Simulation summary

We ran r2SCAN on IrRh2V3 (Cmmm) and found that its average QTAIM atomic volume of V is 9.6 Å^3, its average QTAIM atomic volume of Rh is 17.0 Å^3 and its average QTAIM atomic volume of Ir is 18.7 Å^3.
When C12H9F3N2Si (P-1) is calculated with r2SCAN+rVV10, the average QTAIM atomic volume of N is 12.1 Å^3, the average QTAIM atomic volume of H is 6.2 Å^3, the average QTAIM atomic volume of Si is 3.1 Å^3, the average QTAIM atomic volume of C is 11.0 Å^3 and the average QTAIM atomic volume of F is 16.7 Å^3.
We ran r2SCAN on CuPZr2 (Amm2) and found that its average QTAIM atomic volume of Zr is 15.4 Å^3, its average QTAIM atomic volume of Cu is 17.0 Å^3 and its average QTAIM atomic volume of P is 20.6 Å^3.
We ran r2SCAN on ordered Mg0.25Zn0.75Ni (P4/mmm) and found that its average QTAIM atomic volume of Mg is 5.0 Å^3, its average QTAIM atomic volume of Ni is 13.7 Å^3 and its average QTAIM atomic volume of Zn is 12.0 Å^3.
We ran r2SCAN+rVV10 on InPPbSr2 (P21/m) and found that its average QTAIM atomic volume of Sr is 21.9 Å^3, its average QTAIM atomic volume of In is 31.2 Å^3, its average QTAIM atomic volume of Pb is 50.5 Å^3 and its average QTAIM atomic volume of P is 37.3 Å^3.
When Ca6In5Mg (Cmmm) is calculated with r2SCAN, the average QTAIM atomic volume of Ca is 15.9 Å^3, the average QTAIM atomic volume of Mg is 27.4 Å^3 and the average QTAIM atomic volume of In is 43.9 Å^3.
We ran r2SCAN+rVV10 on In2Se2Te (I41md) and found that its average QTAIM atomic volume of In is 21.6 Å^3, its average QTAIM atomic volume of Te is 53.7 Å^3 and its average QTAIM atomic volume of Se is 36.4 Å^3.
We ran r2SCAN on SnTa (P213) and found that its average QTAIM atomic volume of Ta is 17.8 Å^3 and its average QTAIM atomic volume of Sn is 22.0 Å^3.
We ran r2SCAN+rVV10 on Bi6In2Sr5 (Pbam) and found that its average QTAIM atomic volume of Sr is 21.4 Å^3, its average QTAIM atomic volume of In is 29.2 Å^3 and its average QTAIM atomic volume of Bi is 49.1 Å^3.
When ThCuAsO (P4/nmm) is calculated with r2SCAN, the average QTAIM atomic volume of Th is 18.9 Å^3, the average QTAIM atomic volume of Cu is 13.1 Å^3, the average QTAIM atomic volume of As is 22.7 Å^3 and the average QTAIM atomic volume of O is 11.8 Å^3.
When ScZr2C2 (Immm) is calculated with r2SCAN, the average QTAIM atomic volume of Sc is 11.4 Å^3, the average QTAIM atomic volume of Zr is 17.3 Å^3 and the average QTAIM atomic volume of C is 16.3 Å^3.
We ran r2SCAN on AgCa2Ge (P4/mmm) and found that its average QTAIM atomic volume of Ca is 14.5 Å^3, its average QTAIM atomic volume of Ag is 31.5 Å^3 and its average QTAIM atomic volume of Ge is 35.7 Å^3.
When AlBa3Zn3 (Cmcm) is calculated with r2SCAN, the average QTAIM atomic volume of Ba is 32.5 Å^3, the average QTAIM atomic volume of Zn is 30.6 Å^3 and the average QTAIM atomic volume of Al is 29.1 Å^3.
We ran r2SCAN on AgSb2Y (P4/nmm) and found that its average QTAIM atomic volume of Y is 16.7 Å^3, its average QTAIM atomic volume of Ag is 20.3 Å^3 and its average QTAIM atomic volume of Sb is 30.7 Å^3.
We ran r2SCAN on B2Fe5Hf2Nb (P4/mbm) and found that its average QTAIM atomic volume of Hf is 12.2 Å^3, its average QTAIM atomic volume of Nb is 13.5 Å^3, its average QTAIM atomic volume of Fe is 12.5 Å^3 and its average QTAIM atomic volume of B is 8.8 Å^3.
When Au2Fe3 (I4/mmm) is calculated with r2SCAN, the average QTAIM atomic volume of Fe is 11.5 Å^3 and the average QTAIM atomic volume of Au is 18.5 Å^3.
When SrCa2Cu2 (P4/mbm) is calculated with r2SCAN, the average QTAIM atomic volume of Sr is 31.0 Å^3, the average QTAIM atomic volume of Ca is 18.0 Å^3 and the average QTAIM atomic volume of Cu is 36.5 Å^3.
We ran r2SCAN on FeMnMo (R-3m) and found that its average QTAIM atomic volume of Mo is 15.5 Å^3, its average QTAIM atomic volume of Mn is 11.4 Å^3 and its average QTAIM atomic volume of Fe is 11.7 Å^3.
When Mg2Ag5Ga (Pbam) is calculated with r2SCAN, the average QTAIM atomic volume of Mg is 6.0 Å^3, the average QTAIM atomic volume of Ag is 21.6 Å^3 and the average QTAIM atomic volume of Ga is 18.2 Å^3.
We ran r2SCAN+rVV10 on AlBiS2 (P3m1) and found that its average QTAIM atomic volume of Bi is 29.5 Å^3, its average QTAIM atomic volume of Al is 4.5 Å^3 and its average QTAIM atomic volume of S is 25.5 Å^3.
When divanadium pentoxide (V2O5) (C2/m) is calculated with r2SCAN+rVV10, the average QTAIM atomic volume of V is 6.8 Å^3 and the average QTAIM atomic volume of O is 14.3 Å^3.
We ran r2SCAN+rVV10 on C4H3N3 (Pc) and found that its average QTAIM atomic volume of C is 9.3 Å^3, its average QTAIM atomic volume of H is 4.7 Å^3 and its average QTAIM atomic volume of N is 16.9 Å^3.
When Hf3RhGe3 (C2/m) is calculated with r2SCAN, the average QTAIM atomic volume of Hf is 15.0 Å^3, the average QTAIM atomic volume of Rh is 18.8 Å^3 and the average QTAIM atomic volume of Ge is 19.7 Å^3.
We ran r2SCAN+rVV10 on Ca4BiAsN (I4mm) and found that its average QTAIM atomic volume of Ca is 14.3 Å^3, its average QTAIM atomic volume of Bi is 51.9 Å^3, its average QTAIM atomic volume of As is 45.9 Å^3 and its average QTAIM atomic volume of N is 18.4 Å^3.